compound & space group & case & method & remark & result \\
\hline
ordered Mg$_{0.5}$Cd$_{0.5}$S & P$\bar{4}$m2 & neutral V$_{\mathrm{Cd}}$, 32-atom cell, from the pure elements & r2SCAN+rVV10 & doubtful: it includes the strain energy of another functional's geometry & ΔE$_{f}$ 4.90 eV \\
Y6RuIn2 & P-62m & neutral In-on-Ru antisite, 54-atom cell & DFT (r2SCAN) & - & average outward breathing displacement of the defect's nearest neighbours 0.197 Å; largest displacement magnitude among host-lattice atoms 0.211 Å \\
AlGa$_{4}$Mn & I4/mcm & neutral H$_{\mathrm{i}}$, 24-atom cell, from the pure elements & MS1 & doubtful: it includes the strain energy of another functional's geometry & ΔE$_{f}$ 0.50 eV \\
AgSe$_{2}$Y(100) surface & P$\bar{4}$2$_{1}$m & 9.9 Å film & r2SCAN+rVV10 & - & valence band maximum below the vacuum level 6.24 eV \\
AsCr$_{2}$Mo$_{4}$S$_{4}$Se$_{7}$ & Cm & middle pair & hybrid DFT (HSE06) & - & calculated highest occupied to lowest unoccupied eigenvalue gap 0.000 eV; total spin moment m$_{s}$ of the cell 8 Bohr magnetons; max. atomic spin moment m$_{s}$ 2.716 Bohr magnetons \\
Pb$_{7}$S$_{5}$Se$_{2}$ & P$\bar{1}$ & - & DFT (PBEsol) & doubtful: it relaxed to a cell whose proportions differ from the given one's by over 8% & Debye temperature from elastic constants 222.5 K \\
gallium selenide (GaSe) & P$\bar{6}$m2 & C$_{\mathrm{Se}}$ (site 1 of 2), 1 in 16 & BEEF-vdW & doubtful & substitutional energy 4.03 eV \\
NbS$_{3}$Se$_{5}$W$_{3}$ & Pm & neutral V$_{\mathrm{S}}$ (site 2 of 3), 24-atom cell & optB88-vdW & - & density of electronic states g(E) within roughly 0.4 eV on either side of the Fermi level 0.330 states/eV per atom \\
Cu2SnCl6 & R3 & - & HSE06+D3 & - & calculated E$_{g}$ (direct) 2.356 eV \\
B$_{4}$HfIr$_{3}$ & P6$_{3}$/m & neutral Hf$_{\mathrm{Ir}}$, 32-atom cell & DFT-LDA & - & density of electronic states g(E) within roughly 0.4 eV on either side of the Fermi level 0.272 states/eV per atom \\
silver zinc tin sulfide (Ag$_{2}$ZnSnS$_{4}$) & I$\bar{4}$2m & Pt$_{\mathrm{Ag}}$, 1 in 8 & SevenNet-0 (machine-learned potential) & - & substitutional energy 0.10 eV \\
Rb2FeSe2O6 & R-3m & neutral Se vacancy, 44-atom cell & PBEsol+DMFT & - & maximum dynamically screened moment of a d shell in the paramagnetic state 4.799 Bohr magnetons; maximum instantaneous local moment of a d shell 4.819 Bohr magnetons \\